Simulation summary

Formula, Case, Functional, Remark, Result
reaction Si2H6* → 2 SiH3* on Si-terminated tetragonal MoSi2(112) precovered with 1.8 C6H6 per nm², 1.65 nm² cell, harmonic transition-state theory on RPBE//rev-vdW-DF2, an adsorbed state may be short-lived, base-10 logarithm of the per-site reverse rate constant in s⁻¹ at 300 °C and unit coverages -4.6
the reaction Hf(N(CH3)2)3(Cp)* → Hf(cyclo[CCHCHCHCH])(N(CH3)2)3* + H* on Si-terminated HfSi(210) (axes b < c < a), -, harmonic transition-state theory on optB88-vdW//rev-vdW-DF2, "the same calculation in rev-vdW-DF2 missed its lab check on barriers; an adsorbate's ring lies on the surface, and has nearly left its metal", base-10 logarithm of the per-site reverse rate constant in s⁻¹ at 300 °C and unit coverages -2.2
"decomposition of adsorbed RuO(chd) to adsorbed RuO and adsorbed 1,3-cyclohexadiene on Ru(0001)", "chd: 1,3-cyclohexadiene", harmonic transition-state theory on rev-vdW-DF2, "this method missed its lab check on barriers; the barrier may be too low, as DFT didn't follow the whole path", base-10 logarithm of the per-site reverse rate constant in s⁻¹ at 300 °C and unit coverages 5.7
reaction SiH₃Cl* → SiH₃* + Cl* on Si-terminated NbSi₂(10-12) precovered with 7.8 CH₃O per nm², 1.53 nm² cell, harmonic transition-state theory on optB88-vdW//rev-vdW-DF2, "the same calculation in rev-vdW-DF2 missed its lab check on clean surfaces' barriers; the surface itself rearranges; the layer rearranges into a higher form than its reference, and a lower one may exist; the saddle has no imaginary mode on a rigid slab; the barrier may be too low, as DFT didn't follow the whole path", base-10 logarithm of the per-site reverse rate constant in s⁻¹ at 300 °C and unit coverages -0.1
reaction AlH(hfac)* → Al(hfac)* + H* on Ir(111), hfac: hexafluoroacetylacetonate, harmonic transition-state theory on rev-vdW-DF2, this method missed its lab check on barriers; no saddle was found on the path, base-10 logarithm of the per-site reverse rate constant in s⁻¹ at 300 °C and unit coverages 13.0
the reaction OH* → H* + O* on Si-terminated tetragonal WSi2(112) precovered with 14.5 O per nm², 1.24 nm² cell, harmonic transition-state theory on RPBE//rev-vdW-DF2, "the surface itself rearranges; the layer rearranges into a lower form than its reference; the layer rearranges into a higher form than its reference, and a lower one may exist; the layer has a lower arrangement that the search missed; may include a further rebuilding of the surface", base-10 logarithm of the per-site reverse rate constant in s⁻¹ at 300 °C and unit coverages -5.0
the reaction RhH(CO)4* → RhH(CO)3* + CO* on Rh(111), -, harmonic transition-state theory on r2SCAN+rVV10//rev-vdW-DF2, "the same calculation in rev-vdW-DF2 missed its lab check on barriers; a ligand is bound by another atom than usual; the barrier may be far too high, as the path may not begin at the reactant's lowest pose; it probably has a faster way to split; the slab's lower magnetic state isn't used", base-10 logarithm of the per-site reverse rate constant in s⁻¹ at 300 °C and unit coverages 0.6
dissociation of adsorbed CoH(PF₃)₄ into adsorbed Co(PF₃)₄ and H on Co(0001), -, harmonic transition-state theory on RPBE//rev-vdW-DF2, it probably has a faster way to split, base-10 logarithm of the per-site reverse rate constant in s⁻¹ at 300 °C and unit coverages 13.1; common logarithm of the reaction probability per molecule striking the surface from the gas at 300 °C -16.5
"SiI₃N(C(CH₃)(NCH₃))(CH₃)* → SiI₂N(C(CH₃)(NCH₃))(CH₃)* + I* over NiSi(010), Ni/Si termination, axes b < a < c", -, harmonic transition-state theory on optB88-vdW//rev-vdW-DF2, the same calculation in rev-vdW-DF2 missed its lab check on barriers, base-10 logarithm of the per-site reverse rate constant in s⁻¹ at 300 °C and unit coverages -2.5; common logarithm of the reaction probability per molecule striking the surface from the gas at 300 °C 0.0
H abstraction from HCHO* forming HCO* and H* on Mo(110) functionalized with 2.3 acac per nm², "1.75 nm² cell, acac: acetylacetonate", harmonic transition-state theory on RPBE//rev-vdW-DF2, "the layer rearranges into a higher form than its reference, and a lower one may exist; the layer has a lower arrangement that the search missed", base-10 logarithm of the per-site reverse rate constant in s⁻¹ at 300 °C and unit coverages 7.9
Si₃H₈* dissociation into SiH₃SiH₂SiH₂* and H* on Si-terminated Mo₃Si(110) with 14.8 preadsorbed F atoms per nm², 1.35 nm² cell, harmonic transition-state theory on optB88-vdW//rev-vdW-DF2, "the same calculation in rev-vdW-DF2 missed its lab check on clean surfaces' barriers; the surface itself rearranges; the layer rearranges into a lower form than its reference; the layer has a lower arrangement that the search missed; counts from the reactant's rearranged layer; the top may be too high, as its layer is in a higher form than the reactant's; may include a further rebuilding of the surface", base-10 logarithm of the per-site reverse rate constant in s⁻¹ at 300 °C and unit coverages 5.1
the reaction Al(hfac)Cl2* → Al(hfac)Cl* + Cl* on Al/Cu-terminated θ-CuAl2(101), hfac: hexafluoroacetylacetonate, harmonic transition-state theory on rev-vdW-DF2, this method missed its lab check on barriers; an earlier saddle may be higher, base-10 logarithm of the per-site reverse rate constant in s⁻¹ at 300 °C and unit coverages 5.9; common logarithm of the reaction probability per molecule striking the surface from the gas at 300 °C 0.0
reaction SiH3CH3* → CH3* + SiH3* on Si-terminated PtSi(011) (axes b < a < c) precovered with 5.1 F per nm², 1.58 nm² cell, harmonic transition-state theory on rev-vdW-DF2, "this method missed its lab check on clean surfaces' barriers; the surface itself rearranges; the layer rearranges into a higher form than its reference, and a lower one may exist", base-10 logarithm of the per-site reverse rate constant in s⁻¹ at 300 °C and unit coverages -4.7
dissociation of adsorbed CHCHC into adsorbed CHC and CH on the Ru/Si-terminated (110) surface of CsCl-structured RuSi bearing 14.4 Si atoms per nm², 0.97 nm² cell, harmonic transition-state theory on r2SCAN+rVV10//rev-vdW-DF2, "the same calculation in rev-vdW-DF2 missed its lab check on clean surfaces' barriers; the surface itself rearranges; an adsorbed state may be short-lived; the barrier may be far too high, as the path may not begin at the reactant's lowest pose; the products may have a lower form, or attract", base-10 logarithm of the per-site reverse rate constant in s⁻¹ at 300 °C and unit coverages -4.7